{"compound": "PtZrSi", "space_group": "F-43m", "system": "-0.5% biaxial strain in the (001) plane", "method": "DFT (LDA)", "strain energy [meV per atom]": 0.706, "direction-averaged in-plane stress σip (positive for tension) [GPa]": -1.170}